Y3ScO6 [R-3] by LDA (remark: doubtful) → directionally averaged hole effective mass (harmonic mean) 1.486 m0
RbLiMoO4 [P31c] by r2SCAN (remark: doubtful) → directionally averaged hole effective mass (harmonic mean) 3.714 m0
MgSn2O3 [C2/m], (001) biaxial strain, ε∥ = -3%, ε⊥ = 0 by r²SCAN+D3(BJ) → directionally averaged hole effective mass (harmonic mean) 0.798 m0, strain energy per atom 17.85 meV per atom, average in-plane stress (σxx + σyy)/2 (tensile > 0) -5.894 GPa
CaMg5As4 [P-3m1], -1% biaxial strain in the (0001) plane by LDA → directionally averaged hole effective mass (harmonic mean) 0.216 m0, strain energy per atom 1.904 meV per atom, average in-plane stress (σxx + σyy)/2 (tensile > 0) -1.431 GPa